Q: What does r²SCAN+rVV10 give for an O atom (in C7H6O; bonded to C, and to Si of the surface) of reacted benzaldehyde (turned into C8H9O (with CH3 from the slab, on Si)) on (101) surface of α-cristobalite SiO2 bearing 2.4 trimethylsiloxy and 2.4 OH groups per square nanometer (coverage 0.61 per nm²) (remark: one of several forms of this termination; other products may be lower)?
A: The O-C bond distance is 1.42 angstrom, the interatomic distance of the O-Si bond (adsorbate to substrate) is 1.64 angstrom and the vertical position with respect to the top non-H surface atom prior to adsorption is -1.3 angstrom.